Q: What does SevenNet-0 (machine-learned potential) give for VCrW6 in Pmmm, No. 47 (superlattice, 1/1 stacking)?
A: The enthalpy of formation is -0.1 eV per atom.

Task: estimate the revTPSS result for Ta3Nb3Zn2 in R32, No. 155 (superlattice, 1/1 stacking) (remark: doubtful: it includes the strain energy of another functional's geometry).
Answer: enthalpy of formation 0.0 eV per atom

Q: What does vdW-DF2 give for ZrTaV4 in F-43m, No. 216 (superlattice, 1/1 stacking)?
A: The enthalpy of formation is 0.0 eV per atom.

Task: estimate the PBEsol result for Mg3ZnSe2Te2 in Pmm2, No. 25 (remark: doubtful).
Answer: harmonic average of the effective mass of holes over crystal directions 0.369 m₀

Task: estimate the PET-MAD-S 1.6 (machine-learned potential) result for ZrTiTe2 in P-6m2, No. 187 (superlattice, 1/1 stacking).
Answer: V/N 23 Å^3/atom

Q: What does r2SCAN give for W2IrPt5 in Amm2?
A: The density of states within about 0.4 eV of the Fermi energy is 0.629 states/eV per atom.

Q: What does r2SCAN+rVV10 give for Nb2Ta2Co6AgIr in R3m, No. 160 (superlattice, 2/2 stacking)?
A: The magnetic moment per atom is 0.9 μB per atom.

Q: What does PET-OMat-S (machine-learned potential) give for MnRuAs2P2 in P2 (2 + 2 superlattice)?
A: The enthalpy of formation is -0.4 eV per atom.

Q: What does vdW-DF-C09 give for Co2Ni2In2BiSb in Pm, No. 6 (superlattice, 1/1 stacking)?
A: The V/N is 17 Å^3/atom.

Q: What does HSE06 give for LaScAg2Cd2P4 in P3m1, No. 156 (superlattice, 2/2 stacking)?
A: The harmonic average of the effective mass of holes over crystal directions is 0.221 m₀.

Task: estimate the r2SCAN result for CdHgTe2 in P4/mmm, No. 123 (superlattice, 1/1 stacking).
Answer: density of states within about 0.4 eV of the Fermi energy 0.423 states/eV per atom

Task: estimate the PBEsol result for HfTiPd2Ni2Al2 in Pmn2_1, No. 31 (superlattice, 2/2 stacking).
Answer: enthalpy of formation -0.7 eV per atom

Q: What does HSE06 give for Ba2Sr2AgAuO4F2 in C2/m, No. 12 (superlattice, 4/4 stacking)?
A: The V/N is 21 Å^3/atom.

Q: What does LDA give for Ru3AsP in P-3m1, No. 164 (superlattice, 2/2 stacking)?
A: The V/N is 14 Å^3/atom.

Q: What does PBEsol give for MnVFeSi in I-4m2, No. 119 (superlattice, 3/3 stacking) (remark: doubtful)?
A: The ρ is 6.918 g/cc, the mean nearest-neighbour distance is 2.449 Å, the unit cell dimension a is 4.033 Å, the c is 16.80 Å, the average distance d_avg from Mn to the 8 nearest atoms is 2.459 Å and the average distance d_avg from Fe to the 8 nearest atoms is 2.451 Å.

Task: estimate the PBEsol result for MoCr5 in Cmmm, No. 65.
Answer: V/N 12 Å^3/atom

Q: What does PBEsol give for Sb2As5P5 in Pm (1 + 1 superlattice)?
A: The V/N is 21 Å^3/atom.

Q: What does PBEsol give for Ta2Te2Se3S3 in C2, No. 5 (superlattice, 2/2 stacking)?
A: The enthalpy of formation is -0.5 eV per atom.

Q: What does PET-OMat-S (machine-learned potential) give for CuPdAu2Ni2Sn4 in P3m1, No. 156 (superlattice, 1/1 stacking)?
A: The shear modulus (VRH average) is 17.28 GPa, the Young's modulus (Voigt–Reuss–Hill average) is 48.97 GPa, the elastic tensor component C11 is 117.9 GPa, the elastic tensor component C12 is 100.2 GPa, the elastic tensor component C13 is 74.37 GPa and the elastic tensor component C33 is 156.6 GPa.

Task: estimate the MS1 result for TiIrRh in P2/m, No. 10 (superlattice, 1/1 stacking) (remark: doubtful: it includes the strain energy of another functional's geometry).
Answer: enthalpy of formation -0.8 eV per atom

Q: What does r2SCAN give for Y4GePTe2 in Cmmm, No. 65?
A: The density of states within about 0.4 eV of the Fermi energy is 0.247 states/eV per atom.

Q: What does PBEsol+SOC give for NpGa2 in P6/mmm?
A: The magnetic moment per atom is 1.1 μB per atom.

Q: What does PBEsol give for La4MgAgPb2 in P4/mmm, No. 123 (superlattice, 1/1 stacking)?
A: The θD from the mean sound velocity is 159.4 K.

Q: What does HSE06 give for LaYZn2As2O2 in P2_1/m, No. 11 (superlattice, 2/2 stacking)?
A: The strong optical absorption onset E_onset at 10 μm⁻¹ is 2.970 eV, the reflectivity at 589 nm is 28.18 %, the 589 nm refractive index is 3.263, the 589 nm extinction coefficient is 0.004, the 193 nm refractive index is 1.411 and the 193 nm extinction coefficient is 2.123.

Q: What does SCAN give for Ga2VPO8 in P-4 (1 + 1 superlattice)?
A: The CBM effective mass is 3.08 m₀.

Task: estimate the r2SCAN result for Rb2SrCaAsP in Pmm2, No. 25 (superlattice, 1/1 stacking).
Answer: harmonic average of the effective mass of holes over crystal directions 1.049 m₀, shear modulus (VRH average) 10.05 GPa, Young's modulus (Voigt–Reuss–Hill average) 26.19 GPa, Poisson's ratio (Hill) 0.303, polycrystalline longitudinal sound velocity 3.396 km/s and shear sound speed (polycrystalline) 1.805 km/s

Q: What does MACE-MPA-0 (machine-learned potential) give for PtAuAg2 in R-3m (4 + 4 superlattice)?
A: The V/N is 17 Å^3/atom.

Q: What does OFR2 give for CsRbCd2SbBi in Pmm2, No. 25 (superlattice, 1/1 stacking) (remark: doubtful: the k-mesh, or the interpolation on it, may be too coarse)?
A: The density of states within about 0.4 eV of the Fermi energy is 0.133 states/eV per atom.

Task: estimate the r2SCAN result for Pd2NiPtSi2 in P2_1/m, No. 11 (superlattice, 4/4 stacking).
Answer: average distance d_avg from Ni to the 8 nearest atoms 2.425 Å and average distance d_avg from Pt to the 8 nearest atoms 2.551 Å

Q: What does rev-vdW-DF2 give for TaSnS3Se in Pmc2_1, No. 26?
A: The V/N is 23 Å^3/atom.

Q: What does mBEEF give for TiTcNiAl in F-43m (remark: doubtful: the average over energy may be far from the value at the Fermi level itself, and can even change the other way)?
A: The density of states within about 0.4 eV of the Fermi energy is 0.278 states/eV per atom.

Task: estimate the PET-OMat-S (machine-learned potential) result for MnCoFe6Pd2Ni2 in Pm, No. 6 (superlattice, 1/1 stacking).
Answer: bulk modulus B 130 GPa